Computed values

Crystal; Symmetry; Theory; Electronic density of states near the Fermi level (within about 0.4 eV) [states/eV per atom]
trigonal AgNi8CuSn2; P3m1; mBEEF; 0.999